Simulation summary

1. H_i defect in amorphous In-La oxide, cation ratio In:La = 5:1, q = -1, H attached to an O that binds In at 2.13 Å, In at 2.25 Å and La at 2.49 Å, with the second-nearest O 1.72 Å from H: DFT-r2SCAN (remark: a learned potential made the glass; this method's wavenumbers just missed their lab check) ν_O-H (harmonic) 3229 cm⁻¹, interatomic distance of the O–H bond 0.987 Å, H Bader charge 0.61 e
2. interstitial hydrogen in amorphous indium tin zinc oxide (In:Sn:Zn = 4:1:1), Q = -1, μ3-hydroxo, r(Zn–O) = 1.93, 2.44 Å, r(In–O) = 2.07 Å, shortest r(H···O′) = 1.68 Å: DFT-r2SCAN (remark: a learned potential made the glass; this method's wavenumbers just missed their lab check) ν_O-H (harmonic) 3293 cm⁻¹, interatomic distance of the O–H bond 0.985 Å, H Bader charge 0.62 e
3. H_i defect in amorphous In-Ti oxide, cation ratio In:Ti = 5:1, +1 charge, hydroxyl H on an O linked to In at 2.21, 2.25 Å, next O at 1.96 Å from H: DFT-r2SCAN (remark: a learned potential made the glass; this method's wavenumbers just missed their lab check) ν_O-H (harmonic) 3534 cm⁻¹, interatomic distance of the O–H bond 0.975 Å, H Bader charge 0.57 e
4. H_i defect in amorphous In-Y oxide, cation ratio In:Y = 5:1, q = -1, H attached to an O that binds In at 2.24 Å, In at 2.27 Å and Y at 2.39 Å, with the second-nearest O 1.9 Å from H: DFT-r2SCAN (remark: a learned potential made the glass; this method's wavenumbers just missed their lab check) ν_O-H (harmonic) 3534 cm⁻¹, interatomic distance of the O–H bond 0.973 Å, H Bader charge 0.58 e
5. interstitial hydrogen in amorphous indium gallium tin oxide (In:Ga:Sn = 1:1:1), charge state -1, H forms a hydroxyl on an O with one Sn (2.20 Å) and two In neighbours (2.41, 2.56 Å), nearest other O 1.73 Å from H: DFT-r2SCAN (remark: a learned potential made the glass; this method's wavenumbers just missed their lab check) ν_O-H (harmonic) 3296 cm⁻¹, interatomic distance of the O–H bond 0.985 Å, H Bader charge 0.59 e
6. H_i defect in amorphous In-W oxide, cation ratio In:W = 5:1, q = +1, H attached to an O that binds In at 2.22 Å, 2.27 Å and 2.30 Å, with the second-nearest O 1.97 Å from H: DFT-r2SCAN (remark: a learned potential made the glass; this method's wavenumbers just missed their lab check) ν_O-H (harmonic) 3525 cm⁻¹, interatomic distance of the O–H bond 0.978 Å, H Bader charge 0.62 e
7. interstitial hydrogen in amorphous indium tin zinc oxide (In:Sn:Zn = 1:1:1), charge state -1, H forms a hydroxyl on an O with one Zn (2.06 Å) and two In neighbours (2.20, 2.46 Å), nearest other O 1.88 Å from H: DFT-r2SCAN (remark: a learned potential made the glass; this method's wavenumbers just missed their lab check) ν_O-H (harmonic) 3436 cm⁻¹, interatomic distance of the O–H bond 0.981 Å, H Bader charge 0.61 e
8. interstitial H in amorphous In-Nb oxide (In:Nb = 5:1), charge -1, as a hydroxyl whose O is bonded to In at 2.16 Å, In at 2.25 Å, In at 2.28 Å, with the next O 1.82 Å from H: DFT-r2SCAN (remark: a learned potential made the glass; this method's wavenumbers just missed their lab check) ν_O-H (harmonic) 3358 cm⁻¹, interatomic distance of the O–H bond 0.985 Å, H Bader charge 0.62 e
9. interstitial H in amorphous In2O3 (in cells of 150 atoms), -1 charge, hydroxyl H on an O linked to In at 2.10, 2.19 Å, next O at 1.69 Å from H: DFT-r2SCAN (remark: a learned potential made the glass; this method's wavenumbers just missed their lab check) ν_O-H (harmonic) 3320 cm⁻¹, interatomic distance of the O–H bond 0.982 Å, H Bader charge 0.58 e